Ti2Nb3Mo3 (Pmm2) (+2.4% biaxial strain in the (010) plane, other dimensions held) was studied in DFT-PBE, where its density of states within about 0.2 eV of the Fermi level equals 1.375 states/eV per atom, its energy relative to the unstrained cell equals 20.91 meV/atom and its mean in-plane stress, positive in tension equals 8.395 GPa. Sr2ZrTiO6 (Amm2, #38) was studied in PBEsol+U, where its calculated smallest direct gap equals 3.346 eV.